{"formula": "Mo5Ag2", "sg": "I4/mmm", "xc": "WC", "density of states within about 0.4 eV of the Fermi level [states/eV per atom]": 0.829}
{"formula": "GaPd2Sr", "sg": "P6_3/mmc", "xc": "DFT (PBEsol)", "density of states within about 0.4 eV of the Fermi level [states/eV per atom]": 0.457}
{"formula": "Cu2Ir7Y2La", "sg": "C2/m", "xc": "BEEF-vdW", "density of states within about 0.4 eV of the Fermi level [states/eV per atom]": 0.730}
{"formula": "La8N2P4BiSb", "sg": "Amm2", "xc": "SG4", "density of states within about 0.4 eV of the Fermi level [states/eV per atom]": 0.222}
{"formula": "cubic Laves phase Co2Ti", "case": "substitutional chromium impurity at the cobalt site, 6.25% Cr", "xc": "r2SCAN meta-GGA", "density of states within about 0.4 eV of the Fermi level [states/eV per atom]": 1.281}
{"formula": "Ga2ZnPdSr", "sg": "I-4m2", "case": "neutral strontium-site vacancy, 25-atom cell", "xc": "r2SCAN meta-GGA", "density of states within about 0.4 eV of the Fermi level [states/eV per atom]": 0.424}
{"formula": "Al2Cu3Ti", "sg": "P6_3/mmc", "xc": "HSE06 hybrid DFT", "density of states within about 0.4 eV of the Fermi level [states/eV per atom]": 0.368}
{"formula": "AlIrTa", "sg": "P-62m", "case": "neutral aluminum on the tantalum site, 27-atom cell", "xc": "DFT (PBEsol)", "density of states within about 0.4 eV of the Fermi level [states/eV per atom]": 0.427}